Simulation summary

* an intermediate of the gas-phase ligand exchange ScCp2Cl + Al(CH3)3 → Sc(CH3)CpCl + Al(CH3)2Cp, singlet, with both the old and the new bonds: ωB97X-D3(BJ) scissile Sc–C bond distance 2.48 Å, scandium-carbon bond order from Mayer analysis for the bond that the reaction breaks 1.49, scissile Al–C bond distance 2.01 Å, aluminum-carbon bond order from Mayer analysis for the bond that the reaction breaks 0.78, Sc–C distance (bond formed in the reaction) 2.49 Å, MBO(Sc–C) for the bond formed during the reaction 0.48
* reactant complex of the gas-phase protolysis ScCp2Cl + HCl → ScCpCl2 + CpH, singlet state: ωB97X-D3(BJ) scissile Sc–C bond distance 2.44 Å, scandium-carbon bond order from Mayer analysis for the bond that the reaction breaks 1.92, scissile H–Cl bond distance 1.35 Å, hydrogen-chlorine bond order from Mayer analysis for the bond that the reaction breaks 0.76, Sc–Cl distance (bond formed in the reaction) 2.79 Å, MBO(Sc–Cl) for the bond formed during the reaction 0.41